AsIn3Sb2 (#164), neutral As antisite on the In site (As_In) (next to 6 Sb), 24 atoms/cell / PBEsol / average DOS within approximately ±0.4 eV of the Fermi level: 0.483 states/eV per atom
Mo4Ge5Si3 (Pm), As substituting for Ge (site 1 of 5), 20% As / rSCAN / average DOS within approximately ±0.4 eV of the Fermi level: 0.195 states/eV per atom
CoNiSi4 (cobalt nickel silicide) (#166) / rev-vdW-DF2 / average DOS within approximately ±0.4 eV of the Fermi level: 0.193 states/eV per atom
cubic CNb / WC / average DOS within approximately ±0.4 eV of the Fermi level: 0.358 states/eV per atom
antifluorite Ir2P, Se substituting for P (Se_P), 1 in every 8 substituted / rVV10 / average DOS within approximately ±0.4 eV of the Fermi level: 0.323 states/eV per atom
NbMoSe4 (niobium molybdenum selenide) (#187) / rSCAN / average DOS within approximately ±0.4 eV of the Fermi level: 0.391 states/eV per atom
BInP2 (#160) / LDA / average DOS within approximately ±0.4 eV of the Fermi level: 0.096 states/eV per atom
As2Sc2Se2Zr (#47), +4.5% biaxial strain in the (010) plane, {001} in the parent tetragonal cell / AM05 / average DOS within approximately ±0.4 eV of the Fermi level: 0.414 states/eV per atom
rock-salt PZr, neutral Zr vacancy defect (Vac_Zr), 32 atoms/cell / SCAN / average DOS within approximately ±0.4 eV of the Fermi level: 0.428 states/eV per atom
TaMoN2 (tantalum molybdenum nitride) (#156), C substituting for N (C_N) (site 4 of 4), with 25% carbon / PBE / average DOS within approximately ±0.4 eV of the Fermi level: 0.349 states/eV per atom
GeSbScTe4 (#8) / PBE (remark: doubtful) / average DOS within approximately ±0.4 eV of the Fermi level: 0.121 states/eV per atom
Ba3N (barium nitride) (#162) / PBE / average DOS within approximately ±0.4 eV of the Fermi level: 0.868 states/eV per atom
α-WB (I41/amd) / PBEsol / average DOS within approximately ±0.4 eV of the Fermi level: 0.308 states/eV per atom
SSe3SnZr, two-dimensional crystal / PBE / average DOS within approximately ±0.4 eV of the Fermi level: 0.175 states/eV per atom
ordered Sr0.5Ca0.5Pb3 (#123) / r2SCAN+rVV10 (remark: doubtful) / average DOS within approximately ±0.4 eV of the Fermi level: 0.431 states/eV per atom
NbMoAs2 (niobium molybdenum arsenide) (#164), neutral As vacancy defect (Vac_As) (site 2 of 2), 32 atoms/cell / PBEsol / average DOS within approximately ±0.4 eV of the Fermi level: 0.568 states/eV per atom